[optB88-vdW//rev-vdW-DF2] (CH₃)₃CN_ads → CH₃C(CH₂)(CH₃)N_ads + H_ads on aluminum-terminated Al₃Ta(110) (remark: the same calculation in rev-vdW-DF2 missed its lab check): ETS − EIS, with the adsorbed reactant as initial state = 1.96 eV
[ωB97M(2)//PBE0-D3(BJ)] gas-phase reaction SbEt3 + H2O → SbEt2(OH) + C2H6 (remark: not checked against measurements): reaction enthalpy ΔHr at T = 298 K = -43.4 kJ mol⁻¹
[RPBE] O in an interstitial position at the (113) twin GB of C54 TiSi₂, one solute atom per 0.72 nm², with a the shortest axis and c the longest (remark: not checked against measurements; the fracture surfaces are metastable): Rice-Wang ΔW_sep per solute, no solute migration to a better surface site after cleavage (< 0 embrittling) = -1.31 eV
[DFT (LDA)] wurtzite AlN with B on 16.7% of the cation sites, (0001) film at -2% biaxial strain, one quasi-random Al40B8N48 cell, single domain (remark: not checked against measurements; linear only in small strains): elastic tensor component C11 = 476 GPa, elastic tensor component C12 = 186 GPa, elastic tensor component C13 = 127 GPa, elastic tensor component C33 = 440 GPa, elastic tensor component C44 = 120 GPa
[r²SCAN-D4//ωB97X-D3(BJ)] the reactant complex of the gas-phase reaction HN(CH3)2 + Si(NH2)(OSiH3)3 → NH3 + Si(OSiH3)3(N(CH3)2), singlet; second reactant: a molecular model of an amino group on oxide; surface modeled: silicon oxynitride (remark: not checked against measurements): relative enthalpy at 298 K (vs. separated reactants) = -24.9 kJ mol⁻¹
[r²SCAN ΔSCF on HSE06 geometries] Si₃N₄/Si(001), N atom (bonded to 3 Si at 1.68 to 1.87 Å; 0.0 Å from the defect's centre; 0.7 Å into the Si from the interface) at an N dangling bond (backed by two Si) (charge +1; 0.7 Å into the Si from the interface) in a stack (remark: atoms' shifts narrowly missed their lab check; one small model of the interface; includes this model's interface dipole): N 1s binding energy shift relative to the average inside the defect-free amorphous Si₃N₄ = 0.32 eV
[DFT-PBEsol] vacancy-compensated La-doped HfO₂ in the antipolar Pbca structure, 12.5% La on cation sites, 3.12% V_O on O sites, stress-free, one quasi-random Hf28La4O62 cell (remark: not checked against measurements): min(apc, bpc, cpc) = 5.056 Å, intermediate pseudocubic lattice constant = 5.139 Å, longest pseudocubic axis = 5.270 Å
[DFT-PBEsol] cubic LuAl₃ (space group Pm3̄m), Alᵢ (remark: the same calculation in r2SCAN missed its lab check on diffusion in compounds): migration energy = 0.08 eV, Q (formation plus migration), stoichiometric crystal at 300 °C = 2.20 eV
[rev-vdW-DF2//r²SCAN+rVV10] AlN(0001) with a mixed 3:1 NH₂:NH₃ termination, one group on every top Al atom, reaction NH2* + butanal → N=C4H8* + H2O, 1.00 nm² cell (remark: not checked against measurements; other bonds change too; the polar slab has an unscreened field): reaction energy to the adsorbed products, relative to the separated reactants = -0.07 eV, ΔE_rxn (separated reactants → separated products) = 0.18 eV, desorption energy of the gaseous by-product = 0.25 eV
[rev-vdW-DF2//r²SCAN+rVV10] unpassivated Si(111)-2×2 surface with silicon adatoms, neutral P atom on Si's site, 1.54 nm² cell (remark: r2SCAN+rVV10 missed its lab check): segregation energy from the sixth atomic layer to an adatom's place (negative if favourable) = -0.22 eV, segregation energy from the sixth atomic layer to the top atomic layer (a site that bears an adatom) (negative if favourable) = -0.36 eV, segregation energy from the sixth atomic layer to the top atomic layer (a threefold site) (negative if favourable) = -1.11 eV, segregation energy from the sixth atomic layer to the second atomic layer, negative if favourable = -0.41 eV, energy change on moving the atom from the sixth layer to the third layer = -0.32 eV
[DFT (LDA)] rutile-type TiO₂ with 2 Sc on the Ti sublattice and 2 F on the O sublattice per 8-formula-unit cell, lowest arrangement found, stress-free, space group P1 (remark: not checked against measurements): computed band-gap energy = 2.29 eV
[transition-state theory on RPBE with r²SCAN+rVV10's prefactor] single Mo adatom on one pseudomorphic layer of Au grown on Ru(0001) (remark: not checked against measurements; the added element's arrangement is assumed): hop frequency per pathway in the easiest direction at 25 °C = 1.4e+10 s⁻¹, hop frequency per pathway in the easiest direction at 100 °C = 3.4e+10 s⁻¹